{"compound": "CdInSbTe", "space_group": "R3m", "method": "an optimally tuned hybrid (PBE-based)", "optimally tuned short-range exact-exchange fraction [%]": 25.3, "spatial spread of the Wannier orbital on which the hybrid functional is tuned [Å²]": 4.66}
{"compound": "Sn(OH)Br", "space_group": "C2/m", "method": "an optimally tuned hybrid (PBE-based)", "optimally tuned short-range exact-exchange fraction [%]": 37.1, "spatial spread of the Wannier orbital on which the hybrid functional is tuned [Å²]": 1.90}
{"compound": "MgGeP2", "space_group": "I-42d", "method": "an optimally tuned hybrid (PBE-based)", "optimally tuned short-range exact-exchange fraction [%]": 23.1, "spatial spread of the Wannier orbital on which the hybrid functional is tuned [Å²]": 3.07}
{"compound": "MgCdSi2P4", "space_group": "I-4", "method": "an optimally tuned hybrid (PBE-based)", "optimally tuned short-range exact-exchange fraction [%]": 24.4, "spatial spread of the Wannier orbital on which the hybrid functional is tuned [Å²]": 2.89}
{"compound": "CdBeS2", "space_group": "Pna21", "method": "an optimally tuned hybrid (PBE-based)", "optimally tuned short-range exact-exchange fraction [%]": 32.2, "spatial spread of the Wannier orbital on which the hybrid functional is tuned [Å²]": 2.54}
{"compound": "HfOS", "space_group": "P213", "method": "an optimally tuned hybrid (PBE-based)", "optimally tuned short-range exact-exchange fraction [%]": 28.9, "spatial spread of the Wannier orbital on which the hybrid functional is tuned [Å²]": 2.24}
{"compound": "NaGeTe2", "space_group": "P-1", "method": "an optimally tuned hybrid (PBE-based)", "optimally tuned short-range exact-exchange fraction [%]": 37.5, "spatial spread of the Wannier orbital on which the hybrid functional is tuned [Å²]": 2.92}
{"compound": "CsTaS3", "space_group": "P63mc", "method": "an optimally tuned hybrid (PBE-based)", "optimally tuned short-range exact-exchange fraction [%]": 24.1, "spatial spread of the Wannier orbital on which the hybrid functional is tuned [Å²]": 2.72}
{"compound": "BaZnO2 (barium zincate)", "space_group": "P3121", "method": "an optimally tuned hybrid (PBE-based)", "optimally tuned short-range exact-exchange fraction [%]": 24.3, "spatial spread of the Wannier orbital on which the hybrid functional is tuned [Å²]": 1.55}
{"compound": "BeSiAsP", "space_group": "Cc", "method": "an optimally tuned hybrid (PBE-based)", "optimally tuned short-range exact-exchange fraction [%]": 26.7, "spatial spread of the Wannier orbital on which the hybrid functional is tuned [Å²]": 3.04}
{"compound": "4H-zinc(II) selenide", "method": "an optimally tuned hybrid (PBE-based)", "optimally tuned short-range exact-exchange fraction [%]": 35.4, "spatial spread of the Wannier orbital on which the hybrid functional is tuned [Å²]": 2.92}
{"compound": "Ruddlesden-Popper strontium orthotitanate", "space_group": "I4/mmm", "method": "an optimally tuned hybrid (PBE-based)", "optimally tuned short-range exact-exchange fraction [%]": 23.2, "spatial spread of the Wannier orbital on which the hybrid functional is tuned [Å²]": 1.35}